According to transition-state theory on HSE06-D3(BJ)//r2SCAN+rVV10, the etch step F2(g) → F (near the surface, with no covalent bond to it) + F (on the site's own Si), with none of the surface's bonds parted, where F isn't free, but shares its unpaired electron with O, 2.1 Å away (the first reaction of F2 near the Si-O back bond of (*O)3SiF) on α-cristobalite SiO2(101) with 4.9 ≡Si-OH per nm² (one OH per surface Si bearing it) (1.63 nm² surface cell) (remark: r2SCAN+rVV10 missed its lab check on barriers; a lower path may exist; a spin crossing wasn't calculated; another bond may react more easily) has a log10 of the reaction rate per free site (s⁻¹) from the gas at 1 Torr and 25 °C of -31.5, a log10 of the reaction rate per free site (s⁻¹) from the gas at 1 Torr and 250 °C of -16.6 and a log10 of the reaction rate per free site (s⁻¹) from the gas at 1 Torr and 600 °C of -8.5.
At the transition-state theory on r2SCAN+rVV10 level, the etch step F2(g) → F (on 1 O) + F (on 1 Ti) (F2 breaking its F-F bond) on bare rutile-phase TiO2(110) slab (1.15 nm² surface cell) (remark: not checked against measurements; a barrierless path may exist; sensitive to the slab's thickness) shows a log10 of the reaction rate per free site (s⁻¹) from the gas at 1 Torr and 600 °C of 4.6.
At the transition-state theory on rev-vdW-DF2//r2SCAN+rVV10 level, the ligand transfer F* + SiHCl(CH3)2 → Cl* + SiHF(CH3)2, which hands Cl to a top Al atom (originally bonded to 2 O and 2 F) on amorphous Al2O3 with 7.2×10¹⁴ F atoms/cm² (1.11 nm² surface cell) (remark: r2SCAN+rVV10 missed its lab check on barriers; one patch of a glass that a learned potential made; the barrier may be largely the molecule's release from another site; the surface is metastable, as it has a lower form) shows a log10 of the reaction rate per free site (s⁻¹) from the gas at 1 Torr and 150 °C of -2.4, a log10 of the reaction rate per free site (s⁻¹) from the gas at 1 Torr and 250 °C of -1.9, a log10 of the reaction rate per free site (s⁻¹) from the gas at 1 Torr and 350 °C of -1.6, a log10 of the first-order rate constant in s⁻¹ for reaction of the adsorbed reactant at 150 °C of 1.8, a log10 of the first-order rate constant in s⁻¹ for reaction of the adsorbed reactant at 250 °C of 3.8 and a log10 of the first-order rate constant in s⁻¹ for reaction of the adsorbed reactant at 350 °C of 5.2.
According to transition-state theory on ωB97M-V//r2SCAN+rVV10, the reaction Zn(CH3)2(g) + H* → ZnCH3* + CH4(g) (exchange with a surface group; the molecule's C atom bonds to the surface group's H atom, and the rest of the molecule stays on the surface) at a surface P atom on H-covered GaP(001)-2×2 (one H on each dimer, 1.18 nm² cell) (remark: not checked against measurements) has a log10 of the reaction rate per free site in s⁻¹ from the gas at 1 Torr and 400 °C of -4.2, a log10 of the reaction rate per free site in s⁻¹ from the gas at 1 Torr and 550 °C of -3.1, a log10 of the reaction rate per free site in s⁻¹ from the gas at 1 Torr and 700 °C of -2.2, a log₁₀ of the first-order rate constant for reaction from the adsorbed state, in s⁻¹, at 400 °C of 3.1, a log₁₀ of the first-order rate constant for reaction from the adsorbed state, in s⁻¹, at 550 °C of 4.8 and a log₁₀ of the first-order rate constant for reaction from the adsorbed state, in s⁻¹, at 700 °C of 6.0.
According to transition-state theory on HSE06-D3(BJ)//r2SCAN+rVV10, the etch step (*Si)GeCl3 + HCl(g) → *SiH + GeCl4(g) (HCl breaking the last Ge-Si back bond) on H-Si(111) surface with each top Si atom singly terminated (1.15 nm² surface cell) (remark: r2SCAN+rVV10 missed its lab check on barriers) has a log10 of the reaction rate per free site in s⁻¹ from the gas phase at 1 Torr and 25 °C of -35.1, a log10 of the reaction rate per free site in s⁻¹ from the gas phase at 1 Torr and 250 °C of -18.8, a log10 of the reaction rate per free site in s⁻¹ from the gas phase at 1 Torr and 600 °C of -9.9, a base-10 logarithm of the first-order rate constant in s⁻¹ for reaction of the adsorbed reactant at 25 °C of -30.1, a base-10 logarithm of the first-order rate constant in s⁻¹ for reaction of the adsorbed reactant at 250 °C of -12.2 and a base-10 logarithm of the first-order rate constant in s⁻¹ for reaction of the adsorbed reactant at 600 °C of -2.7.
At the transition-state theory on HSE06-D3(BJ)//r2SCAN+rVV10 with a ωB97M-V cluster correction level, the etch step (*C)3Si(OH) + HCl(g) → (*C)3SiCl + H2O(g) (HCl replacing OH) on 4H-SiC(0001), with one OH on each top Si atom (0.98 nm² cell) (remark: r2SCAN+rVV10 missed its lab check on barriers; on the hexagonally stacked one of this polytype's two terraces; the saddle may be that of another motion) shows a log10 of the reaction rate per free site in s⁻¹ from the gas phase at 1 Torr and 25 °C of -40.8, a log10 of the reaction rate per free site in s⁻¹ from the gas phase at 1 Torr and 250 °C of -22.1, a log10 of the reaction rate per free site in s⁻¹ from the gas phase at 1 Torr and 600 °C of -12.0, a base-10 logarithm of the first-order rate constant in s⁻¹ for reaction of the adsorbed reactant at 25 °C of -35.1 and a base-10 logarithm of the first-order rate constant in s⁻¹ for reaction of the adsorbed reactant at 250 °C of -14.7.
At the transition-state theory on RPBE//r2SCAN+rVV10 level, the etch step *NH + HBr(g) → Br (on 1 Al) + *NH-H (HBr splitting its H-Br bond; once the site has reacted with 1 HBr) on bare AlN(10-10) (0.93 nm² cell) (remark: not checked against measurements) shows a log10 of the reaction rate per free site in s⁻¹ from the gas phase at 1 Torr and 600 °C of 1.4, a base-10 logarithm of the first-order rate constant in s⁻¹ for reaction of the adsorbed reactant at 25 °C of 5.1 and a base-10 logarithm of the first-order rate constant in s⁻¹ for reaction of the adsorbed reactant at 250 °C of 8.2.
According to transition-state theory on rev-vdW-DF2//r2SCAN+rVV10, the reaction SiH2Cl2(g) → SiH2Cl* + Cl* (dissociative adsorption) at the two atoms of one dimer (bare Si and bare Si) on H-precovered Si0.5Ge0.5(001)-(2×1), reaction site excepted, under −2.0% epitaxial strain to match Si (2.36 nm² surface cell) (remark: r2SCAN+rVV10 missed its lab check on barriers; one random arrangement of the alloy) has a log10 of the reaction rate per free site in s⁻¹ from the gas at 1 Torr and 400 °C of 2.5, a log10 of the reaction rate per free site in s⁻¹ from the gas at 1 Torr and 600 °C of 2.2, a log10 of the reaction rate per free site in s⁻¹ from the gas at 1 Torr and 800 °C of 2.1, a log10 of the reaction rate per free site in s⁻¹ from the gas at 1 Torr and 1000 °C of 2.1, a log₁₀ of the first-order rate constant for reaction from the adsorbed state, in s⁻¹, at 400 °C of 10.9 and a log₁₀ of the first-order rate constant for reaction from the adsorbed state, in s⁻¹, at 600 °C of 11.1.
According to transition-state theory on r2SCAN+rVV10, the etch step (*N)2SiF2 + HF(g) → (*N)SiF3 + *NH (HF breaking the Si-N back bond; once the site has reacted with 1 HF) on Si3N4 (amorphous, surface F: 4.3 nm⁻², surface NH: 4.3 nm⁻²) (attack on the 1.72 Å bond of the Si with pre-reaction bonds to F (1.58, 1.58 Å) and N (1.72, 1.74 Å), in a cell of 1.16 nm²) (remark: this method missed its lab check on barriers; its edge-sharing tetrahedra may be unusually reactive; one patch of a glass that a learned potential made; one site of one small amorphous model; the surface is metastable, as it has a lower form) has a log10 of the reaction rate per free site in s⁻¹ from the gas phase at 1 Torr and 25 °C of -7.4, a log10 of the reaction rate per free site in s⁻¹ from the gas phase at 1 Torr and 250 °C of -3.2, a log10 of the reaction rate per free site in s⁻¹ from the gas phase at 1 Torr and 600 °C of -0.8, a base-10 logarithm of the first-order rate constant in s⁻¹ for reaction of the adsorbed reactant at 25 °C of -4.6, a base-10 logarithm of the first-order rate constant in s⁻¹ for reaction of the adsorbed reactant at 250 °C of 2.5 and a base-10 logarithm of the first-order rate constant in s⁻¹ for reaction of the adsorbed reactant at 600 °C of 6.3.
At the transition-state theory on HSE06-D3(BJ)//r2SCAN+rVV10 level, the reaction AsH3(g) → AsH2* + H* (dissociative adsorption; AsH2 goes to the In atom and H to the P atom) at the two atoms of one dimer (bare In and bare P) on (2×4) mixed-dimer phase of the bare InP(001) surface (2.77 nm² surface cell) (remark: r2SCAN+rVV10 missed its lab check on barriers) shows a log10 of the reaction rate per free site in s⁻¹ from the gas at 1 Torr and 400 °C of 0.7, a log10 of the reaction rate per free site in s⁻¹ from the gas at 1 Torr and 550 °C of 1.2, a log10 of the reaction rate per free site in s⁻¹ from the gas at 1 Torr and 700 °C of 1.5, a log₁₀ of the first-order rate constant for reaction from the adsorbed state, in s⁻¹, at 400 °C of 5.9, a log₁₀ of the first-order rate constant for reaction from the adsorbed state, in s⁻¹, at 550 °C of 7.0 and a log₁₀ of the first-order rate constant for reaction from the adsorbed state, in s⁻¹, at 700 °C of 7.8.
At the transition-state theory on RPBE//r2SCAN+rVV10 level, the ligand transfer F* + HCl → Cl* + HF, which hands Cl to a top Zr atom (originally bonded to 6 F) on beta-ZrF4 (-111) (1.80 nm² surface cell) (remark: r2SCAN+rVV10 missed its lab check on barriers; the products lie above the transition state) shows a log10 of the reaction rate per free site (s⁻¹) from the gas at 1 Torr and 150 °C of -5.1, a log10 of the reaction rate per free site (s⁻¹) from the gas at 1 Torr and 250 °C of -3.7 and a log10 of the reaction rate per free site (s⁻¹) from the gas at 1 Torr and 350 °C of -2.7.
According to transition-state theory on r2SCAN+rVV10, the ligand transfer F* + SiCl2(CH3)2 → Cl* + SiFCl(CH3)2, which hands Cl to a top In atom (originally bonded to 3 O and 3 F) on fluorinated bixbyite In2O3(111), with 3.4 F per nm² (1.78 nm² cell) (remark: this method missed its lab check on barriers) has a log10 of the reaction rate per free site (s⁻¹) from the gas at 1 Torr and 150 °C of -4.4, a log10 of the reaction rate per free site (s⁻¹) from the gas at 1 Torr and 250 °C of -3.6, a log10 of the reaction rate per free site (s⁻¹) from the gas at 1 Torr and 350 °C of -3.0, a log10 of the first-order rate constant in s⁻¹ for reaction of the adsorbed reactant at 150 °C of 2.0, a log10 of the first-order rate constant in s⁻¹ for reaction of the adsorbed reactant at 250 °C of 3.8 and a log10 of the first-order rate constant in s⁻¹ for reaction of the adsorbed reactant at 350 °C of 5.0.
At the transition-state theory on RPBE//r2SCAN+rVV10 level, the reaction Si2H6(g) → Si2H5* + H* (dissociative adsorption) at the two atoms of one dimer (bare Si and bare Si) on clean Si0.25Ge0.75(001)-2×1, strained to the lattice of Si (−3.0%) (2.36 nm² cell) (remark: r2SCAN+rVV10 missed its lab check on barriers; one random arrangement of the alloy) shows a log10 of the reaction rate per free site in s⁻¹ from the gas at 1 Torr and 300 °C of -2.5, a log10 of the reaction rate per free site in s⁻¹ from the gas at 1 Torr and 400 °C of -1.9 and a log10 of the reaction rate per free site in s⁻¹ from the gas at 1 Torr and 500 °C of -1.4.
At the transition-state theory on r2SCAN+rVV10 level, the reaction Si2H6(g) → SiH3* + SiH3* (dissociative adsorption; the two halves go to facing atoms of two dimer rows) at whichever two nearby dimer atoms give the lowest path (bare Ge and bare Ge) on clean Ge(001)-2×1, strained by +1.5% in its plane (2.64 nm² cell) (remark: this method missed its lab check on barriers; a lower path may exist) shows a log10 of the reaction rate per free site in s⁻¹ from the gas at 1 Torr and 300 °C of -2.7, a log10 of the reaction rate per free site in s⁻¹ from the gas at 1 Torr and 400 °C of -2.1, a log10 of the reaction rate per free site in s⁻¹ from the gas at 1 Torr and 500 °C of -1.7, a log₁₀ of the first-order rate constant for reaction from the adsorbed state, in s⁻¹, at 300 °C of 3.8, a log₁₀ of the first-order rate constant for reaction from the adsorbed state, in s⁻¹, at 400 °C of 5.0 and a log₁₀ of the first-order rate constant for reaction from the adsorbed state, in s⁻¹, at 500 °C of 5.9.
According to transition-state theory on r2SCAN+rVV10, the reaction Si2H6(g) → SiH3* + SiH3* (dissociative adsorption) at the two atoms of one dimer (bare Si and bare Si) on otherwise H-covered Si0.75Ge0.25(001)-2×1 (2.41 nm² cell) (remark: this method missed its lab check on barriers; one random arrangement of the alloy) has a log10 of the reaction rate per free site in s⁻¹ from the gas at 1 Torr and 400 °C of 1.0, a log10 of the reaction rate per free site in s⁻¹ from the gas at 1 Torr and 600 °C of 1.2, a log10 of the reaction rate per free site in s⁻¹ from the gas at 1 Torr and 800 °C of 1.4, a log10 of the reaction rate per free site in s⁻¹ from the gas at 1 Torr and 1000 °C of 1.5, a log₁₀ of the first-order rate constant for reaction from the adsorbed state, in s⁻¹, at 400 °C of 9.0 and a log₁₀ of the first-order rate constant for reaction from the adsorbed state, in s⁻¹, at 600 °C of 9.8.
According to transition-state theory on RPBE//r2SCAN+rVV10, the reaction O-Hf(OMe)3* + H2O → O-Hf(OH)(OMe)2* + MeOH (co-reactant's ligand exchange; following O-H* + Hf(OMe)4 → O-Hf(OMe)3* + MeOH; the grafted Hf is bonded to two O of the surface) on monoclinic HfO2(-111) ALD starting surface with 2.3 terminal hydroxyls and 2.3 bridging hydroxyls (OH) per nm² (1.31 nm² surface cell) (remark: r2SCAN+rVV10 missed its lab check on barriers; the barrier may be largely the molecule's release from another site; the products lie above the transition state) has a log10 of the reaction rate per free site in s⁻¹ from the gas at 1 Torr and 300 °C of -1.1, a log10 of the reaction rate per free site in s⁻¹ from the gas at 1 Torr and 400 °C of -0.6, a log₁₀ of the first-order rate constant for reaction from the adsorbed state, in s⁻¹, at 100 °C of 1.8, a log₁₀ of the first-order rate constant for reaction from the adsorbed state, in s⁻¹, at 200 °C of 4.2, a log₁₀ of the first-order rate constant for reaction from the adsorbed state, in s⁻¹, at 300 °C of 5.8 and a log₁₀ of the first-order rate constant for reaction from the adsorbed state, in s⁻¹, at 400 °C of 6.9.